formula & symmetry & system & method & remark & result \\
\hline
Zr-Mn-Rh compound ZrMnRh2 & P4/mmm & neutral Zr vacancy defect, 32-atom cell & r2SCAN+rVV10 & not the ground state & mean density of states in a window of roughly ±0.4 eV centred on EF 0.363 states/eV per atom; near-EF spin polarization 4.49 %; net spin magnetization integrated over the cell 38.62 μB; maximum spin magnetic moment on a single atom 4.189 μB \\
BaBi4O6Cl2 & I4/mmm & I substituting for Cl, 1 in 4 & HSE03 & - & mean density of states in a window of roughly ±0.4 eV centred on EF 0.105 states/eV per atom \\
zirconium titanium tantalum germanide ZrTiTaGe2 & Cmmm & - & BEEF-vdW & - & mean density of states in a window of roughly ±0.4 eV centred on EF 0.530 states/eV per atom; formation energy referenced to the P4/mbm phases of Ti2TaGe2 and Zr2TaGe2 21.48 meV per atom \\
Co6Ga5Al & Cmmm & - & GAM & - & mean density of states in a window of roughly ±0.4 eV centred on EF 0.587 states/eV per atom \\
niobium tungsten silicide Nb2WSi6 & C222 & - & HSE06 & - & mean density of states in a window of roughly ±0.4 eV centred on EF 0.221 states/eV per atom \\
titanium selenide Ti2Se3 & P2_1/m & neutral Se vacancy defect (3-fold site), 30-atom cell & mBEEF & - & mean density of states in a window of roughly ±0.4 eV centred on EF 0.783 states/eV per atom \\
scandium zirconium nitride ScZrN & P3m1 & - & OFR2 & - & mean density of states in a window of roughly ±0.4 eV centred on EF 0.740 states/eV per atom \\
Ge2Pd3SiTi3 & P-62m & - & LAK & - & mean density of states in a window of roughly ±0.4 eV centred on EF 0.555 states/eV per atom \\
Fe-Co-Pt-Ni compound FeCo2PtNi4 & P4/mmm & Ag on the Pt site, 1 in 4 & r2SCAN+rVV10 & - & mean density of states in a window of roughly ±0.4 eV centred on EF 0.759 states/eV per atom; near-EF spin polarization -64.16 %; net spin magnetization integrated over the cell 40.24 μB; maximum spin magnetic moment on a single atom 3.137 μB \\
Rh-Pt-Cu compound Rh3Pt12Cu & P4/mmm & Fe on the Pt site (site 3 of 5), 4.17% Fe & PBEsol & - & mean density of states in a window of roughly ±0.4 eV centred on EF 1.325 states/eV per atom; near-EF spin polarization -1.05 %; net spin magnetization integrated over the cell 5.735 μB; maximum spin magnetic moment on a single atom 3.237 μB \\
cobalt aluminum silicide Co2Al2Si & P-3m1 & Cd on the Al site, 1 in 12 & HSE06 & - & mean density of states in a window of roughly ±0.4 eV centred on EF 0.437 states/eV per atom \\
palladium tin telluride Pd6SnTe2 & Cm & - & PBEsol & - & mean density of states in a window of roughly ±0.4 eV centred on EF 0.452 states/eV per atom \\
CuMnFe4O8 & F-43m & neutral Li interstitial, 28-atom cell & N12 & doubtful: the cells may be in different spin or electronic states, so their differences needn't come from the stated change & mean density of states in a window of roughly ±0.4 eV centred on EF 0.840 states/eV per atom; near-EF spin polarization -57.41 %; net spin magnetization integrated over the cell 21.99 μB \\
barium palladium nitride BaPdN & P4_2/mmc & - & HSE06 & - & mean density of states in a window of roughly ±0.4 eV centred on EF 0.357 states/eV per atom \\
Sr-Au-Al compound Sr2Au2Al & Fdd2 & - & HSE06 & - & mean density of states in a window of roughly ±0.4 eV centred on EF 0.493 states/eV per atom \\
manganese ruthenium bismuth phosphide MnRuBi2P2 & Pm & - & r2SCAN & - & mean density of states in a window of roughly ±0.4 eV centred on EF 0.372 states/eV per atom; near-EF spin polarization 0.59 %; maximum spin magnetic moment on a single atom 3.407 μB \\
ordered Hf0.5Zr0.5Pd2In & P-6m2 & - & vdW-DF3-opt1 & - & mean density of states in a window of roughly ±0.4 eV centred on EF 0.612 states/eV per atom \\
WB & C2/c & S substituting for B, 1 in 14 & r2SCAN+SOC & - & mean density of states in a window of roughly ±0.4 eV centred on EF 0.357 states/eV per atom \\
Ta2Mo13 & P-1 & neutral Mo vacancy (site 4 of 7), 30-atom cell & r2SCAN+rVV10 & - & mean density of states in a window of roughly ±0.4 eV centred on EF 0.587 states/eV per atom \\
Zr-Mn-Ir compound ZrMnIr & C2/m & - & SOGGA & - & mean density of states in a window of roughly ±0.4 eV centred on EF 0.930 states/eV per atom; maximum spin magnetic moment on a single atom 2.182 μB \\
Hf-Ta-Mo-Nb compound Hf4Ta3MoNb4 & I4mm & - & LDA & - & mean density of states in a window of roughly ±0.4 eV centred on EF 1.393 states/eV per atom \\
CN4Ti8 & R-3m & - & AM05 & - & mean density of states in a window of roughly ±0.4 eV centred on EF 0.548 states/eV per atom \\
zirconium copper antimonide Zr5CuSb3 & P6_3/mcm & - & WC & - & mean density of states in a window of roughly ±0.4 eV centred on EF 0.616 states/eV per atom \\
La4PAsSb2 & P2/m & Te substituting for Sb (site 2 of 2), 1 in 8 & PBEsol & - & mean density of states in a window of roughly ±0.4 eV centred on EF 0.199 states/eV per atom \\
B1 InP & - & Ir on the In site, 12.5% Ir & PBEsol & - & mean density of states in a window of roughly ±0.4 eV centred on EF 0.577 states/eV per atom \\
ordered Mg7In0.5Ga0.5 & P4/mmm & Li on the Ga site, 1 in 4 & optB88-vdW & doubtful & mean density of states in a window of roughly ±0.4 eV centred on EF 0.372 states/eV per atom \\
ZrWMoN2 & Cc & neutral B interstitial, 30-atom cell & HSE06 & - & mean density of states in a window of roughly ±0.4 eV centred on EF 0.283 states/eV per atom \\
ordered W1.5Mo1.5CrN4 & P3m1 & - & PBEsol & - & mean density of states in a window of roughly ±0.4 eV centred on EF 0.507 states/eV per atom \\
Sr-Y-Co compound SrY3Co & R-3m & Zn on the Co site, 1 in 7 & PBEsol & - & mean density of states in a window of roughly ±0.4 eV centred on EF 1.270 states/eV per atom \\
magnesium palladium nickel oxide MgPdNiO4 & Imma & - & r2SCAN+rVV10 & - & mean density of states in a window of roughly ±0.4 eV centred on EF 0.206 states/eV per atom; near-EF spin polarization 29.93 %; maximum spin magnetic moment on a single atom 1.647 μB \\
ζ-Cu10Sn3 & P6_3/m & Ni on the Cu site (site 1 of 4), 1 in 20 & HSE06 & doubtful & mean density of states in a window of roughly ±0.4 eV centred on EF 0.188 states/eV per atom \\
Ca-Pd-In compound CaPdIn5 & P4/mmm & Mg on the In site (11-fold site), 1 in 20 & PBEsol & doubtful & mean density of states in a window of roughly ±0.4 eV centred on EF 0.333 states/eV per atom \\